formula, symmetry, method, frequency of the lowest Γ-point optical mode (negative values denote imaginary frequencies) [cm⁻¹]
PtZrS₂Se₂, Pm, MACE-MPA-0+D3(BJ) (machine-learned potential), 80.61